Simulation summary

crystal; symmetry; system; method; result
celestine (strontium sulfate); Pnma, #62; Tm-on-Sr substitution (TmSr); r2SCAN with HSE06 band edges; "zero phonon line (hole capture at charge -3) 5.64 eV; relaxation energy (hole capture at charge -3) 2.63 eV; mean phonon energy (hole capture at charge -3) 30 meV; classical barrier to nonradiative capture (hole capture at charge -3) 0.86 eV; emission peak if radiative (hole capture at charge -3) 3.01 eV; emission width at 300 K (hole capture at charge -3) 0.92 eV"
B3 zinc oxide; -; C-on-O substitution (CO); r2SCAN with HSE06 band edges; "zero phonon line (hole capture at charge 0) 1.29 eV; relaxation energy (hole capture at charge 0) 0.48 eV; mean phonon energy (hole capture at charge 0) 44 meV; lower bound on the Huang Rhys factor (hole capture at charge 0) 10.9; classical barrier to nonradiative capture (hole capture at charge 0) 0.35 eV; emission peak if radiative (hole capture at charge 0) 0.81 eV"